substitutional Si on the S site in freestanding 1T-PtS2 monolayer by r2SCAN+rVV10+SOC (remark: the same atoms are lower as another defect; such values missed their lab check) => charge-state transition level (+1/0) referenced to the VBM -0.14 eV, charge-state transition level (+1/0) under the CBM 2.15 eV, vacuum-referenced (+1/0) charge transition level -6.74 eV, charge-state transition level (0/-1) referenced to the VBM 1.60 eV, charge-state transition level (0/-1) under the CBM 0.41 eV, vacuum-referenced (0/-1) charge transition level -5.00 eV
Pt adatom defect on a suspended 1T-ZrS2 monolayer by r2SCAN+rVV10 (remark: at one charge the adatom has sunk in, nearly as a split interstitial; one charge is never the lowest in HSE06 (negative U); such values missed their lab check) => charge-state transition level (+2/+1) referenced to the VBM 0.01 eV, charge-state transition level (+2/+1) under the CBM 1.53 eV, vacuum-referenced (+2/+1) charge transition level -6.79 eV
antimonselite (diantimony triselenide), Ag_i center by DD-RSH-CAM (remark: a lower state may be missing; less sure for a partly filled d or f shell; this method missed its lab check) => charge-state transition level (+1/-1) referenced to the VBM 1.15 eV, charge-state transition level (+1/-1) under the CBM 0.22 eV
molybdenite (moly disulfide) in P63/mmc, Ti_Mo center, total spin moment of 0 μB in the 0 charge state and 1 μB in the -1 charge state by HISS (remark: this method missed its lab check) => charge-state transition level (0/-1) referenced to the VBM 0.10 eV, charge-state transition level (0/-1) under the CBM 1.23 eV
4H-carborundum in P63mc, (V_Si–B_C) defect complex, on a hexagonal Si lattice site and a quasi-cubic C lattice site, total spin moment 2 μB in the -1 charge state and 1 μB in the -2 charge state by r²SCAN (remark: the same atoms are lower as another defect; this method missed its lab check) => charge-state transition level (-1/-2) referenced to the VBM 1.98 eV, charge-state transition level (-1/-2) under the CBM 0.63 eV
Se_S in free-standing puckered monolayer GeS by rev-vdW-DF2 (remark: an unsure charge correction; such values missed their lab check) => charge-state transition level (0/-2) referenced to the VBM 2.25 eV, charge-state transition level (0/-2) under the CBM -0.59 eV, vacuum-referenced (0/-2) charge transition level -2.91 eV
α-diarsenic tritelluride, Mn_i center by r2SCAN+rVV10 with HSE06 band edges (remark: a lower state may be missing; spin-orbit coupling matters here, and is left out; less sure for a partly filled d or f shell; this method missed its lab check) => charge-state transition level (+2/0) referenced to the VBM 0.61 eV, charge-state transition level (+2/0) under the CBM 0.15 eV
yttrium interstitial in amorphous LaAlO3, averaged over the lowest-energy site in each cell by DD-PBE0 on r2SCAN geometries (remark: not checked against measurements; a learned potential made the glass; charge or spin leaves the guest in some cells) => charge-state transition level (+3/+2) referenced to the VBM 4.55 eV
β-gallium sesquioxide, (Sn_Ga–C_O) defect complex, energetically preferred configuration in each charge state by HSE (remark: its two charges lie on unlike sites or axes; not checked against measurements) => charge-state transition level (+1/-1) referenced to the VBM 3.17 eV, pressure coefficient of the (+1/-1) transition level relative to the valence band maximum 16 meV/GPa, d[E_C − ε(+1/-1)]/dP 30 meV/GPa
ordered In0.25Al0.75P in P-43m, Ni_i center, alloy with ordered site occupancies by r2SCAN with HSE06 band edges (remark: a lower state may be missing; less sure for a partly filled d or f shell; a charge may not be stable; the host's gap may be too narrow) => charge-state transition level (+2/+1) referenced to the VBM 0.22 eV, charge-state transition level (+2/+1) under the CBM 2.18 eV
zinc-blende aluminium arsenide in F-43m, (Be_Al–Be_Al) defect complex, energetically preferred configuration in each charge state by DD-r2SCAN (remark: the pair may not be bound; not checked against measurements) => charge-state transition level (-1/-2) referenced to the VBM 0.54 eV, pressure coefficient of the (-1/-2) transition level relative to the valence band maximum -5 meV/GPa, d[E_C − ε(-1/-2)]/dP -13 meV/GPa
zinc-blende ZnTe, H_i center, total spin moment of 1 μB in the 0 charge state and 0 μB in the -1 charge state by HISS (remark: one charge is never the lowest (negative U); this method missed its lab check) => charge-state transition level (0/-1) referenced to the VBM 0.85 eV, charge-state transition level (0/-1) under the CBM 1.77 eV
ordered ZnSe0.25S0.75 in P-43m, Ta_Zn center, alloy with ordered site occupancies by DD-RSH-CAM (remark: spin-orbit coupling matters here, and is left out; less sure for a partly filled d or f shell) => charge-state transition level (+3/+2) referenced to the VBM 0.86 eV, charge-state transition level (+3/+2) under the CBM 2.85 eV, charge-state transition level (+2/+1) referenced to the VBM 1.43 eV, charge-state transition level (+2/+1) under the CBM 2.28 eV, charge-state transition level (+1/0) referenced to the VBM 3.13 eV, charge-state transition level (+1/0) under the CBM 0.58 eV
cassiterite (tin(IV) oxide), Fe_Sn center, energetically preferred configuration in each charge state by r²SCAN (remark: not checked against measurements) => charge-state transition level (0/-1) referenced to the VBM 0.77 eV, pressure coefficient of the (0/-1) transition level relative to the valence band maximum 22 meV/GPa, d[E_C − ε(0/-1)]/dP 32 meV/GPa
zinc-blende gallium monoarsenide in F-43m, (O_As–Ga_As) defect complex, energetically preferred configuration in each charge state by r²SCAN => charge-state transition level (0/-1) referenced to the VBM 0.29 eV, pressure coefficient of the (0/-1) transition level relative to the valence band maximum -12 meV/GPa, d[E_C − ε(0/-1)]/dP 122 meV/GPa
O_i defect in amorphous In-Ga oxide, cation ratio In:Ga = 2:1, site whose relaxed q = 0 state is a peroxy group, bonds in Å: first O to Ga 1.92 and In 2.18, second O to In 2.15 and 2.26 by r²SCAN (remark: a learned potential made the glass; not checked against measurements, and a related check on crystals missed; one site in one model) => charge-state transition level (0/-2) referenced to the VBM 0.79 eV
monoclinic zirconium(IV) oxide, (H_i–Sr_Zr) defect complex, energetically preferred configuration in each charge state by HSE (remark: the pair may not be bound; not checked against measurements) => charge-state transition level (-1/-3) referenced to the VBM 4.39 eV, pressure coefficient of the (-1/-3) transition level relative to the valence band maximum -4 meV/GPa, d[E_C − ε(-1/-3)]/dP 0 meV/GPa
ordered GeSe0.25S0.75 in P-1, Ti_Ge center, ordered-alloy cell, site 2i, S coordination number 3, mean interatomic distance to these S atoms 2.44 Å by r2SCAN+rVV10 with HSE06 band edges (remark: less sure for a partly filled d or f shell; this method missed its lab check) => charge-state transition level (+1/0) referenced to the VBM 0.67 eV, charge-state transition level (+1/0) under the CBM 0.95 eV
2H-tungsten(IV) sulfide in P63/mmc, H_i center, net spin moment: 0 μB for charge +1, 1 μB for charge 0, metastable defect configuration for charge +1 by DD-r2SCAN => charge-state transition level (+1/0) referenced to the VBM 0.91 eV, charge-state transition level (+1/0) under the CBM 0.60 eV
bixbyite In2O3 in Ia-3, Mg on In's site next to a vacancy of O, on the In site with 6 O neighbours at a mean 2.19 Å, net spin 1 μB at charge +2 and 0 μB at charge +1, in a metastable form at charge +1 by r²SCAN (remark: one charge would lose its carrier to a band; depends on the cell's size; the host itself traps this carrier about as well; this method missed its lab check) => charge-state transition level (+2/+1) referenced to the VBM -0.29 eV, charge-state transition level (+2/+1) under the CBM 1.95 eV
ordered In0.25Al0.75As in P-43m, Cr_i center, alloy with ordered site occupancies by DD-RSH-CAM (remark: a lower state may be missing; a less sure level; may be too deep; less sure for a partly filled d or f shell; this method missed its lab check) => charge-state transition level (+1/0) referenced to the VBM 2.21 eV, charge-state transition level (+1/0) under the CBM 0.04 eV
WO3 in P21/c, Be on W's site by DD-RSH-CAM => charge-state transition level (-1/-4) referenced to the VBM 2.63 eV, charge-state transition level (-1/-4) under the CBM 1.23 eV
ordered Mg0.125Zn0.875Se in F-43m, Sn_Se center, ordered alloy, 16e Wyckoff site, 4-fold Zn coordination, average bond length 2.47 Å by r2SCAN with HSE06 band edges (remark: may be too deep; the host's gap may be too narrow) => charge-state transition level (+2/+1) referenced to the VBM 0.44 eV, charge-state transition level (+2/+1) under the CBM 2.06 eV, charge-state transition level (+1/0) referenced to the VBM 1.19 eV, charge-state transition level (+1/0) under the CBM 1.30 eV
wurtzite aluminium nitride in P63mc, (N_i–Zr_Al) defect complex, energetically preferred configuration in each charge state by r²SCAN (remark: not checked against measurements) => charge-state transition level (0/-2) referenced to the VBM 3.76 eV, pressure coefficient of the (0/-2) transition level relative to the valence band maximum 0 meV/GPa, d[E_C − ε(0/-2)]/dP 42 meV/GPa